First-principles data

When Hf2O8TiV (space group Cm, no. 8) (uniaxial strain ε = -0.75% along [001]) is calculated with DFT (PBEsol), the total magnetic moment per atom is 0.08 μ_B/atom.

We ran DFT (PBE) on B3FeTa (space group Cmcm, no. 63) and found that its total magnetic moment per atom is 0.11 μ_B/atom.

We ran PBE+U on Li3Mn2Na11O9 (space group P3, no. 143) and found that its total magnetic moment per atom is 0.40 μ_B/atom.

We ran DFT (PBEsol) on Co3Mn3N2Ni2 (space group P-4m2, no. 115) and found that its total magnetic moment per atom is 1.04 μ_B/atom.

We ran DFT (r2SCAN) on AlCr2NbSe6 (space group R3, no. 146) (biaxial ε∥ = +1.5%, (0001) plane) and found that its total magnetic moment per atom is 0.40 μ_B/atom.

We ran SCAN on MnSe (space group I-4m2, no. 119) (biaxial ε∥ = -2%, (110) plane) and found that its total magnetic moment per atom is 0.00 μ_B/atom.

We ran PBE+U on NaO8V4 (space group C2/m, no. 12) and found that its total magnetic moment per atom is 0.08 μ_B/atom.

When ThMn2 (space group P63/mmc) (spins alternating (11-20) planes) is calculated with DFT (PBEsol), the total magnetic moment per atom is 0.07 μ_B/atom.

We ran DFT (PBE) on CaCo5HfNi5 (space group Cmm2, no. 35) and found that its total magnetic moment per atom is 0.67 μ_B/atom.

When rutile O2V (space group P4_2/mnm, no. 136) is calculated with PBEsol+U, the total magnetic moment per atom is 0.33 μ_B/atom.

When MgNd2Cu2 (space group P4/mbm) (-2.4% biaxial strain in the (001) plane) is calculated with DFT (PBEsol), the total magnetic moment per atom is 1.51 μ_B/atom.

We ran DFT (r2SCAN) on Ca2Cr2O5 (space group Pbam, no. 55) (biaxial ε∥ = -2%, (001) plane) (remark: not the ground state) and found that its total magnetic moment per atom is 0.67 μ_B/atom.

When ErSi2 (space group P6/mmm) (-3% biaxial strain in the (0001) plane) is calculated with DFT (r2SCAN) (remark: doubtful: the run may have ended in a false, metastable or unconverged electronic or spin state), the total magnetic moment per atom is 0.79 μ_B/atom.

We ran DFT (r2SCAN) on Ga2LaMn (space group P4/mmm, no. 123) and found that its total magnetic moment per atom is 0.88 μ_B/atom.

When CrNa2O8V3 (space group P1, no. 1) is calculated with DFT (r2SCAN), the total magnetic moment per atom is 0.00 μ_B/atom.

We ran PBE+U on EuNi2Al3 (space group Cmcm) and found that its total magnetic moment per atom is 1.20 μ_B/atom.